Simulation summary

HISS gives the (100) surface of Ta5W (space group Cmmm) (13.8 Å film) (remark: doubtful: it includes the strain energy of another functional's geometry) a specific surface energy of 3.03 J/m².
Experiment gives undoped CdS (zincblende, F-43m) a band gap of 2.37 eV. r²SCAN gives Te replacing S in zincblende CdS (space group F-43m) (1 in 16) a theoretical widest band gap in the vicinity of the Fermi level of 1.423 eV and a theoretical gap between the highest occupied and lowest unoccupied levels of 1.423 eV.
r²SCAN gives the (100) surface of SrPtGa3 (space group I4mm) (10.9 Å film) a ⟨dNN⟩ of 2.671 Å, a film thickness t from the outermost nuclear positions of 9.234 Å and a separation of the closest pair of atoms of 2.491 Å.
HISS gives Ga8Mg (space group I4/mmm) a theoretical bandgap energy of 0.00 eV.
HSE predicts that Cu replacing Nb in A15 Nb3Sn (1 in 24) has a DOS within ~0.4 eV of EF of 0.717 states/eV per atom.
GGA-PBEsol gives W replacing Ce in ceria (CeO2) (1 in 16) a substitution energy E_sub of 6.15 eV.
HSE gives Ag2AlS4Tl (space group I-4) (remark: doubtful) a directionally averaged hole effective mass (harmonic mean) of 0.751 m_e.
GGA-PBEsol gives the (11-20) facet of Al2AsB2P3 (space group P3m1) (5.3 Å film) a specific surface energy of 0.61 J/m².
SevenNet-0 (machine-learned potential) gives F replacing O (3-fold site) in Cu2O3Sr (space group Cmmm) (1 in 18) a substitution energy E_sub of -1.05 eV.
r²SCAN gives the (10-11) facet of F6MgMn2 (space group R-3) (9.2 Å film) a magnetic moment per atom of 1.11 μB per atom.
SCAN+rVV10 gives the (1 1 0) facet of B2Ni3Pd (space group Fmm2) (7.5 Å film) a workfunction of 4.98 eV.
MACE-MPA-0 (machine-learned potential) gives W substituting for Al in B2 NiAl (space group Pm-3m) (1 in 16) a substitution energy E_sub of 2.46 eV.
WC predicts that the (11-20) facet of Bi2Sr3 (space group P-3m1) (14.1 Å film) (remark: doubtful: it includes the strain energy of another functional's geometry) has a specific surface energy of 0.54 J/m².
HSE predicts that Zn replacing Fe in CaFe4O12Sr3 (space group P4/mmm) (1 in 8) (remark: doubtful: it includes the strain energy of another functional's geometry) has a substitution energy E_sub of 2.32 eV.
HSE gives the (10-10) facet of H6HfK2 (space group P-62m) (10.9 Å film) a theoretical bandgap energy of 3.94 eV.
HISS predicts that the (0 0 1) facet of Cu2V (space group I4/mmm) (11.3 Å film) has a workfunction of 3.70 eV.
GGA-PBEsol gives RbKSb2S4 (space group C2) a bulk modulus B of 16 GPa.
GGA-PBEsol gives W replacing Ta in FePTa4 (space group P4/mcc) (1 in 16) a DOS within ~0.4 eV of EF of 0.828 states/eV per atom.
HISS predicts that Ga2PtZr2 (space group P4/mbm) has a DOS within ~0.2 eV of EF of 0.199 states/eV per atom.
r²SCAN predicts that a neutral native Ca interstitial in Al2CaLaSi2 (space group P-3m1) (24-atom cell, from the pure elements) has a defect formation energy of 2.44 eV.
WC predicts that Ag2GeS2Te (space group Cmc21) has a theoretical bandgap energy of 0.44 eV.
r2SCAN+SOC predicts that AuPt3Sb8 (space group R-3) has a DOS within ~0.4 eV of EF of 0.296 states/eV per atom.
r2SCAN50 gives CdZn2SSe2 (space group I-4m2) a theoretical widest band gap in the vicinity of the Fermi level of 4.651 eV and a theoretical gap between the highest occupied and lowest unoccupied levels of 4.651 eV.
PET-OMAD-S (machine-learned potential) predicts that Bi replacing Mg in Cd3HgMg2Te6 (space group P-4m2) (1 in 8) has a substitution energy E_sub of 2.20 eV.
r2SCAN+SOC predicts that Rh replacing Si in Nb5Si3 (space group P6_3/mcm) (1 in 12) (remark: doubtful: it includes the strain energy of another functional's geometry) has a substitution energy E_sub of 1.09 eV.
GGA-PBEsol gives Ag2BaSe3SnTe (space group P1) a cell parameter a of 6.614 Å, a lattice parameter b of 6.616 Å, a cell parameter along the c axis of 6.754 Å, a theoretical density of 6.108 g/cm3, a ⟨dNN⟩ of 2.665 Å and an average distance from Se to its 2 nearest neighbors of 2.559 Å.
r²SCAN gives the (10-10) facet of CrI6LiRb2 (space group P-3m1) (13.6 Å film) a largest single-site spin moment (m_max) of 3.195 μ_B.
rev-vdW-DF2 gives the (100) surface of NbWMo4 (space group Cmm2) (9.5 Å film) a workfunction of 3.83 eV.
r²SCAN predicts that Na3Ba3Sb2Bi (space group P-62m) has an enthalpy of formation of -1.04 eV atom⁻¹.
MS1 gives a two-dimensional structure of MoSSe (space group R3m) (2 layers) a directionally averaged hole effective mass (harmonic mean) of 1.102 m_e.
vdW-DF2 predicts that BaF8Fe2 (space group C2) has a largest single-site spin moment (m_max) of 4.035 μ_B.
SCAN0 gives CrF6MgRb (space group P312) a theoretical widest band gap in the vicinity of the Fermi level of 7.784 eV, a theoretical gap between the highest occupied and lowest unoccupied levels of 7.784 eV and a largest single-site spin moment (m_max) of 2.869 μ_B.